Calculations on H2 adsorbed on RuO2(110) (clean surface) (1.18 nm² cell) with RPBE//r2SCAN+rVV10 (remark: not checked against measurements; its electronic state is in doubt; r2SCAN+rVV10's magnetism here may be an artefact) yield a non-dissociative adsorption energy (negative if bound) of -0.17 eV.
With ωB97X-D3(BJ), we obtain for gaseous RuF(CO)4⁺ (singlet, cation of: tetracarbonylfluororuthenium) a largest carbon–ruthenium–fluorine bond angle of 163 °.
With r2SCAN+rVV10, we obtain for cubic rocksalt (B1) AlN with 2.08% boron substitution on the cation sublattice (stress-free, one quasi-random Al47BN48 cell) an ECN(Al) of 5.9, a d_mean(Al), bond length of 2.016 Å, an ECN(B) of 3.0, a d_mean(B), bond length of 1.505 Å, an ECN(N) of 5.6 and a d_mean(N), bond length of 1.982 Å.
With r2SCAN+rVV10, we obtain for ferroelectric t-BaTiO3(001) (P4mm) between (001)-oriented platinum plates with no voltage across them (17 cation planes thick, ending in BaO, at -1% biaxial strain, fcc Pt strained to fit the film, abrupt single-domain model, planes counted from the interface that the polarization points away from) (remark: not checked against measurements) a DOS at the Fermi level in cation layer 13 of 1.3e-06 per eV per cation, a DOS at the Fermi level in cation layer 14 of 0.00035 per eV per cation, a DOS at the Fermi level in cation layer 15 of 0.00012 per eV per cation, a DOS at the Fermi level in cation layer 16 of 0.0061 per eV per cation and a DOS at the Fermi level in cation layer 17 of 0.019 per eV per cation.